Simulation summary

Within r2SCAN+rVV10, the reaction O-H* + (O)2SiCl2* → (O)3SiCl* + HCl (later ligand exchange; following O-H* + SiCl4 → O-SiCl3* + HCl and then O-H* + O-SiCl3* → (O)2SiCl2* + HCl; the grafted Si is bonded to three O of the surface) on hydroxylated monoclinic HfO2(001), with 7.6 bridging OH per nm² (simulation box cross-sectional area: 1.06 nm2) (remark: the saddle covers only part of the step; the saddle may be that of another motion; charges from the smooth valence density) is found to have a Bader charge on the reacting Hf atom in the transition state of 2.61 e, a Bader charge on the reacting O atom in the transition state of -1.23 e, a Bader charge on the reacting H atom in the transition state of 0.48 e, a Bader charge on the reacting Si atom in the transition state of 3.14 e and a Bader charge on the reacting Cl atom in the transition state of -0.59 e.